{"formula": "(001)-oriented polar orthorhombic Hf0.5Zr0.5O2 (space group Pca2_1) between short-circuited (110)-oriented molybdenum electrodes", "case": "8 cation planes thick, ordered alloy, bcc Mo strained to fit the film, abrupt single-domain model, polarization counted from cubic fluorite, with 1/2 O added and 1/2 H added for each outermost cation at its top interface, polarized toward the top interface", "xc": "RPBE on r2SCAN+rVV10 geometries", "remark": "not checked against measurements", "electric field in the film perpendicular to the interfaces (positive in the polarisation direction) [MV/cm]": -0.2}
{"formula": "shorted MIM capacitor with a monoclinic (P21/c) Hf0.5Zr0.5O2(001) dielectric and Ir(110) electrodes", "case": "8 cation planes thick, ordered alloy, clamped to the polar phase's lattice, twofold axis a along the polar phase's long axis, fcc Ir strained to fit the film, abrupt single-domain model", "xc": "TASK on r2SCAN+rVV10 geometries", "remark": "not checked against measurements", "electric field across the film thickness (magnitude) [MV/cm]": 0.0}
{"formula": "(001)-oriented polar orthorhombic Hf0.5Zr0.5O2 (space group Pca2_1) between short-circuited (110)-oriented tungsten electrodes", "case": "8 cation planes thick, ordered alloy, bcc W strained to fit the film, abrupt single-domain model, polarization counted from cubic fluorite, with Al in place of all the outermost cations and 1/2 O removed for each outermost cation at its top interface, polarized toward the top interface", "xc": "RPBE on r2SCAN+rVV10 geometries", "remark": "not checked against measurements", "electric field in the film perpendicular to the interfaces (positive in the polarisation direction) [MV/cm]": 0.8}
{"formula": "shorted capacitor of polar (Pca21) Hf0.5Zr0.5O2 (001) on Ti-ended TiN(111) and under Ir(111)", "case": "8 cation planes thick, ordered alloy, rock-salt TiN and fcc Ir strained to fit the film, abrupt single-domain model, polarization counted from cubic fluorite, polarized away from the top interface", "xc": "TASK on r2SCAN+rVV10 geometries", "remark": "not checked against measurements; the top electrode is strained by up to 6.9%; the film became distorted at an interface", "electric field in the film perpendicular to the interfaces (positive in the polarisation direction) [MV/cm]": -10.3}
{"formula": "shorted capacitor of tetragonal (P42/nmc) Hf0.5Zr0.5O2 (100) between O-ended RuO2(100) electrodes", "case": "8 cation planes thick, ordered alloy, clamped to the polar phase's lattice, pseudocubic indices, fourfold axis in the plane along the polar phase's long axis, rutile RuO2 strained to fit the film, abrupt single-domain model", "xc": "PBEsol on r2SCAN+rVV10 geometries", "remark": "not checked against measurements; an electrode reconstructed", "electric field across the film thickness (magnitude) [MV/cm]": 0.3}
{"formula": "shorted VN/KNbO3/VN ferroelectric capacitor (tetragonal P4mm film, all layers (001)-oriented)", "case": "16 cation planes thick, ending in NbO2 below and KO above, rock-salt VN strained to fit the film, started as one domain, polarized away from the top interface", "xc": "PBEsol on r2SCAN+rVV10 geometries", "remark": "not checked against measurements; sensitive to the k-mesh; carriers spilled into the film in r2SCAN+rVV10, so barriers and fields reflect a pinned band edge, not the interface", "electric field in the film perpendicular to the interfaces (positive in the polarisation direction) [MV/cm]": 0.7}
{"formula": "short-circuited capacitor of tetragonal P4mm KNbO3(001) with Rh-terminated RhAl(001) electrodes", "case": "16 cation planes thick, ending in NbO2 below and KO above, CsCl-type RhAl strained to fit the film, abrupt single-domain model, polarized toward the top interface, reached by spontaneous reversal from the opposite polarity", "xc": "PBEsol on r2SCAN+rVV10 geometries", "remark": "not checked against measurements; the electrode is strained by up to 5.6%; sensitive to the k-mesh; carriers spilled into the film in r2SCAN+rVV10, so barriers and fields reflect a pinned band edge, not the interface", "electric field in the film perpendicular to the interfaces (positive in the polarisation direction) [MV/cm]": -0.5}
{"formula": "a shorted capacitor of polar (Pca21) ZrO2 (111) between Au(111) electrodes", "case": "6 cation planes thick, fcc Au strained to fit the film, abrupt single-domain model, polarization counted from cubic fluorite", "xc": "TASK on r2SCAN+rVV10 geometries", "remark": "not checked against measurements; the electrode is strained by up to 6.8%; an electrode reconstructed", "electric field in the film perpendicular to the interfaces (positive in the polarisation direction) [MV/cm]": -2.7}
{"formula": "zero-bias junction of w-Al0.67Sc0.33N(0001) with Ti-terminated TiN(111) on both sides", "case": "8 cation planes thick, ordered alloy with zigzag chains of the rarer cation, rock-salt TiN strained to fit the film, abrupt single-domain model, with 1/3 H added for each outermost cation at its top interface, polarized toward the top interface", "xc": "r2SCAN+rVV10", "remark": "not checked against measurements; the electrode is strained by up to 5.6%", "electric field in the film perpendicular to the interfaces (positive in the polarisation direction) [MV/cm]": 4.3}
{"formula": "shorted MIM capacitor with a wurtzite Al0.86B0.14N(0001) dielectric and Pt(111) electrodes", "case": "8 cation planes thick, ordered alloy with zigzag chains of the rarer cation, fcc Pt strained to fit the film, abrupt single-domain model", "xc": "PBEsol on r2SCAN+rVV10 geometries", "remark": "not checked against measurements; an electrode reconstructed", "electric field in the film perpendicular to the interfaces (positive in the polarisation direction) [MV/cm]": -0.2}
{"formula": "shorted MIM capacitor with a wurtzite Al0.67Sc0.33N(0001) dielectric and Mo(110) electrodes", "case": "8 cation planes thick, ordered alloy with zigzag chains of the rarer cation, bcc Mo strained to fit the film, abrupt single-domain model, with Ru in place of the metal of the electrode's first plane at its top interface, polarized toward the top interface", "xc": "LDA on r2SCAN+rVV10 geometries", "remark": "not checked against measurements; an electrode reconstructed", "electric field in the film perpendicular to the interfaces (positive in the polarisation direction) [MV/cm]": 1.4}
{"formula": "a shorted capacitor of polar (Pca21) Hf0.5Zr0.5O2 (111) between Pt(111) electrodes", "case": "6 cation planes thick, ordered alloy, fcc Pt strained to fit the film, abrupt single-domain model, polarization counted from cubic fluorite, with 1/2 O added for each outermost cation at its top interface, polarized toward the top interface", "xc": "TASK on r2SCAN+rVV10 geometries", "remark": "not checked against measurements; an electrode reconstructed; the film became distorted at an interface", "electric field in the film perpendicular to the interfaces (positive in the polarisation direction) [MV/cm]": 7.0}
{"formula": "ZrO2(100) thin-film capacitor (tetragonal P42/nmc phase, Pt(110) electrodes, short-circuited)", "case": "8 cation planes thick, clamped to the polar phase's lattice, pseudocubic indices, fourfold axis in the plane along the polar phase's long axis, fcc Pt strained to fit the film, abrupt single-domain model", "xc": "r2SCAN+rVV10", "remark": "not checked against measurements; the electrode is strained by up to 5.3%; an electrode reconstructed", "electric field across the film thickness (magnitude) [MV/cm]": 0.3}
{"formula": "Rh(111)/Pca2_1-Hf0.5Zr0.5O2(111)/Rh(111) junction in short circuit", "case": "6 cation planes thick, ordered alloy, fcc Rh strained to fit the film, abrupt single-domain model, polarization counted from cubic fluorite, with 1/2 F added for each outermost cation at its top interface, polarized away from the top interface", "xc": "r2SCAN+rVV10", "remark": "not checked against measurements", "electric field in the film perpendicular to the interfaces (positive in the polarisation direction) [MV/cm]": 0.6}
{"formula": "a shorted capacitor of tetragonal (P42/nmc) ZrO2 (100) between O-ended IrO2(100) electrodes", "case": "8 cation planes thick, clamped to the polar phase's lattice, pseudocubic indices, fourfold axis in the plane along the polar phase's long axis, rutile IrO2 strained to fit the film, single domain", "xc": "PBEsol on r2SCAN+rVV10 geometries", "remark": "not checked against measurements", "electric field across the film thickness (magnitude) [MV/cm]": 0.0}